Calculated properties

Within DFT-r2SCAN, a neutral O self-interstitial in MoO₃ (molybdenum oxide) in Pnna, No. 52 (supercell of 32 atoms, under molybdenum-rich conditions) is found to have a defect formation enthalpy ΔH_f of 4.39 eV.
Within DFT-r2SCAN, neutral Zn on the Ge site in ilmenite-type ZnGeO₃ (40-atom supercell, referenced to the pure elements) is found to have a defect formation enthalpy ΔH_f of 4.34 eV.